Calculated properties

P63/mmc Dy(0001) on Fd-3m LaPt2(111) by r2SCAN+rVV10 -> work of interfacial separation 2.92 J/m2, shortest nearest-neighbor distance across the interface 2.71 Å, work function of Dy minus that of LaPt2 -0.509 eV
Ga0.375In0.625As/InP interface on In0.8125Ga0.1875As(001) by HSE06 + SOC -> CBM of InP relative to Ga0.375In0.625As 0.412 eV, VBM of Ga0.375In0.625As relative to InP 0.373 eV, calculated Eg(In0.625Ga0.375As) 0.377 eV, calculated Eg(InP) 1.16 eV
a-Hf0.9Sr0.1O1.9 deposited on 4H-SiC by r2SCAN with hybrid band edges (remark: a learned potential made the glass; this method failed a lab check: barrier for electrons) -> conduction band discontinuity (Hf0.9Sr0.1O1.9 minus 4H-SiC) 0.834 eV
Be1 Cu2 Ge1 Se4 in No. 82 by DD-r2SCANH with spin-orbit coupling -> DD-r2SCANH minimum direct gap minus fundamental gap 0.12 eV